Computed values

Q: What does r2SCAN give for Ag2CuAlSe4 (I-4) (+3.6% uniaxial strain along [001], other dimensions held)?
A: The density of states within about 0.2 eV of the Fermi level is 0.789 states/eV per atom, the energy relative to the unstrained cell is 6.257 meV/atom and the uniaxial stress, positive in tension is 2.397 GPa.

Q: What does PBEsol give for rhombohedral BaGa$_{2}$Al$_{2}$O$_{7}$ (R32)?
A: The formation energy is -2.35 eV/atom.

Q: What does PBEsol give for orthorhombic VNi$_{3}$Se$_{4}$ (Ima2)?
A: The density of states within about 0.4 eV of the Fermi level is 0.775 states/eV per atom, the spin polarisation near the Fermi level is 5.25 %, the largest spin moment on one atom is 0.533 μB and the energy relative to the P-43m order is 98.25 meV/atom.

Task: estimate the r²SCAN+SOC result for trigonal SrCu$_{2}$GeSb$_{2}$ (P$\bar{3}$m1).
Answer: density of states within about 0.2 eV of the Fermi level 0.104 states/eV per atom

Q: What does SevenNet-l3i5 (machine-learned potential) give for tetragonal TiMnSb (P4/nmm) ([001]–[100] shear strain: +2.25%)?
A: The energy relative to the unstrained cell is 0.274 meV/atom and the shear stress is 0.220 GPa.

Task: estimate the PET-OMAD-S (machine-learned potential) result for orthorhombic Si$_{2}$C$_{3}$ (Imma) (remark: doubtful: it includes the strain energy of another functional's geometry).
Answer: formation energy 0.44 eV/atom

Q: What does PET-OMat-S+D3(BJ) (machine-learned potential) give for ZnN2O6 (Pa-3) (-0.8% uniaxial strain along [110])?
A: The energy relative to the unstrained cell is 0.073 meV/atom and the uniaxial stress, positive in tension is -0.252 GPa.

Q: What does r²SCAN+SOC give for hexagonal Mo$_{4}$CuGeC$_{2}$ (P$\bar{6}$m2) (fixed Mo$_{4}$AuGeC$_{2}$ cell)?
A: The density of states within about 0.2 eV of the Fermi level is 0.577 states/eV per atom.

Q: What does AM05 give for NiPtAuZn (P4/mmm) (no spin) (remark: doubtful: it includes the strain energy of another functional's geometry)?
A: The energy relative to the ferromagnetic start is -4.15 meV per Ni atom.

Q: What does LDA+U give for tetragonal Ag$_{2}$MnCl$_{4}$ (I$\bar{4}$)?
A: The net magnetic moment is 0.71 μB/atom.

Task: estimate the PBEsol result for tetragonal CeCoNiAs$_{2}$ (P4/nmm) (uniaxial strain ε = -2.4% along [110]).
Answer: density of states within about 0.2 eV of the Fermi level 0.822 states/eV per atom, energy relative to the unstrained cell 4.353 meV/atom and uniaxial stress, positive in tension -3.673 GPa

Task: estimate the SG4 result for monoclinic PdNb$_{2}$Se$_{6}$ (C2/m) (-1.5% biaxial strain parallel to (100), zero out-of-plane strain).
Answer: computed band gap 0.00 eV